Compound & Case & Method & Remark & ΔBE (Hf 4f, Fermi-referenced solid minus vacuum-referenced HfF4 gas) [eV] \\
\hline
Mo(110)/m-HfO2(010)/Mo(110) MIM structure with 5.6 added oxygen atoms per nm² & Hf atom (bonded to 5 O at 1.99 to 2.41 Å and 1 Mo at 3.44 Å; 2.0 Å from the defect's centre; 2.6 Å into the monoclinic HfO2(010) from the electrode's outer plane) at an O vacancy (1.7 Å into the monoclinic HfO2(010) from the electrode's outer plane) in a stack & LAK ΔSCF on r²SCAN geometries & atoms' shifts narrowly missed their lab check; one small model of the interface; a final state screened by an electron from the metal, up to 1 eV under the poorly screened one; the oxide's binding energies are probably too high & -9.12 \\
TiN(111)/orthorhombic Hf0.5Zr0.5O2/TiN(111) stack with 5.6 additional O atoms per nm² & Hf atom (bonded to 6 O at 2.00 to 2.28 Å; 2.1 Å from the defect's centre; 2.8 Å into the orthorhombic Hf0.5Zr0.5O2 from the electrode's outer plane that the polarization points towards) at an O vacancy (3.9 Å into the orthorhombic Hf0.5Zr0.5O2 from the electrode's outer plane that the polarization points towards) in a stack & LAK ΔSCF on r²SCAN geometries & atoms' shifts narrowly missed their lab check; one small model of the interface; the oxide has a head-to-head domain wall; a final state screened by an electron from the metal, up to 1 eV under the poorly screened one; the oxide's binding energies are probably too high & -8.63 \\